Computed values

Crystal, Case, Functional, Remark, Result
clean wurtzite ZnO(10-10), "ordered monolayer of the carboxylic acid C12H24O3 (R-COOH → RCOO* + H*, R = 11-hydroxyundecyl, H* on a surface anion), areal density 2.98 nm⁻², 1-molecule supercell", rev-vdW-DF2, not checked against measurements, "reaction energy per molecule relative to the uncoated surface and gas-phase molecules (negative = favorable) -3.18 eV; areal reaction energy ΔE/A (uncoated surface and gas as reference, ΔE < 0 favorable) -9.5 eV/nm²"
pristine Pt(111), "ordered monolayer of the phosphonic acid C6H7O3P (R-PO(OH)2 → RPO3H* + ½ H2, R = phenyl), areal density 3.75 nm⁻², 1-molecule supercell", rev-vdW-DF2, not checked against measurements, "reaction energy per molecule relative to the uncoated surface and gas-phase molecules (negative = favorable) -1.16 eV; areal reaction energy ΔE/A (uncoated surface and gas as reference, ΔE < 0 favorable) -4.4 eV/nm²; work function of the surface without the monolayer 5.99 eV"
"α-Al2O3(0001) (hydroxylated, 15.3 μ-OH/nm²)", "ordered monolayer of the aminosilane C10H12F5NSi (O-H* + R-SiMe2(NMe2) → O-SiMe2R* + HNMe2, R = pentafluorophenyl), areal density 2.04 nm⁻², 2-molecule supercell", optB88-vdW on rev-vdW-DF2 geometries, not checked against measurements, reaction energy per molecule relative to the uncoated surface and gas-phase molecules (negative = favorable) -0.80 eV
bare Ni(111), "ordered monolayer of the sulfonic acid C4H10O3S (R-SO3H → RSO3* + ½ H2, R = butyl), 3.85 molecules per nm², 1 per cell", rev-vdW-DF2, not checked against measurements, "reaction energy per molecule relative to the uncoated surface and gas-phase molecules (negative = favorable) -1.28 eV; areal reaction energy ΔE/A (uncoated surface and gas as reference, ΔE < 0 favorable) -4.9 eV/nm²; work function of the surface without the monolayer 5.37 eV"
hydroxylated monoclinic HfO2 (001) with a bridging OH coverage of 7.6 per nm², "ordered monolayer of the silanetriol C18H40O3Si (O-H* + R-Si(OH)3 → O-Si(OH)2R* + H2O, R = octadecyl), areal density 3.79 nm⁻², 1-molecule supercell", rev-vdW-DF2, not checked against measurements; the silanes aren't cross-linked, "reaction energy per molecule relative to the uncoated surface and gas-phase molecules (negative = favorable) -2.55 eV; areal reaction energy ΔE/A (uncoated surface and gas as reference, ΔE < 0 favorable) -9.7 eV/nm²"
bare Ti(0001), "ordered monolayer of the phosphonic acid C12H27O3P (R-PO(OH)2 → RPO3H* + ½ H2, R = dodecyl), 4.49 molecules per nm², 1 per cell", r2SCAN+rVV10 on rev-vdW-DF2 geometries, "not checked against measurements; r2SCAN+rVV10's magnetism here may be an artefact; without spin, though the layer may be magnetic", reaction energy per molecule relative to the uncoated surface and gas-phase molecules (negative = favorable) -5.15 eV
bare RuAl(110), "ordered monolayer of the carboxylic acid C12H24O2 (R-COOH → RCOO* + ½ H2, R = undecyl), 3.99 molecules per nm², 1 per cell", rev-vdW-DF2, not checked against measurements; r2SCAN+rVV10's magnetism here may be an artefact, "reaction energy per molecule relative to the uncoated surface and gas-phase molecules (negative = favorable) -2.16 eV; areal reaction energy ΔE/A (uncoated surface and gas as reference, ΔE < 0 favorable) -8.6 eV/nm²; work function of the surface without the monolayer 4.95 eV"
pristine Ru(0001), "ordered monolayer of C6H6O (R-OH → RO* + ½ H2, R = phenyl), areal density 3.17 nm⁻², 1-molecule supercell", optB88-vdW on rev-vdW-DF2 geometries, "not checked against measurements; a ring has leant over, and binds through its carbons", reaction energy per molecule relative to the uncoated surface and gas-phase molecules (negative = favorable) -1.22 eV
pristine Cu(100), "ordered monolayer of the carboxylic acid C7HF5O2 (R-COOH → RCOO* + ½ H2, R = pentafluorophenyl), areal density 2.63 nm⁻², 1-molecule supercell", r2SCAN+rVV10 on rev-vdW-DF2 geometries, not checked against measurements, reaction energy per molecule relative to the uncoated surface and gas-phase molecules (negative = favorable) -1.73 eV; work function of the surface without the monolayer 4.67 eV
bare monoclinic ZrO2(-111), "ordered monolayer of the sulfonic acid C10H5F17O3S (R-SO3H → RSO3* + H*, R = 1H,1H,2H,2H-perfluorodecyl, H* on a surface anion), 3.38 molecules per nm², 3 per cell", rev-vdW-DF2, not checked against measurements, "reaction energy per molecule relative to the uncoated surface and gas-phase molecules (negative = favorable) -3.26 eV; areal reaction energy ΔE/A (uncoated surface and gas as reference, ΔE < 0 favorable) -11.0 eV/nm²"
uncovered (110) surface of TiO2 with the rutile structure, "ordered monolayer of the carboxylic acid C12H24O2 (R-COOH → RCOO* + H*, R = undecyl, H* on a surface anion), areal density 3.49 nm⁻², 2-molecule supercell", r2SCAN+rVV10 on rev-vdW-DF2 geometries, not checked against measurements; sensitive to the slab's thickness, reaction energy per molecule relative to the uncoated surface and gas-phase molecules (negative = favorable) -2.60 eV
bare MgO(100) surface, "ordered monolayer of the phosphonic acid C8H19O3P (R-PO(OH)2 → RPO3H* + H*, R = octyl, H* on a surface anion), areal density 3.25 nm⁻², 2-molecule supercell", rev-vdW-DF2, not checked against measurements, "reaction energy per molecule relative to the uncoated surface and gas-phase molecules (negative = favorable) -2.81 eV; areal reaction energy ΔE/A (uncoated surface and gas as reference, ΔE < 0 favorable) -9.1 eV/nm²"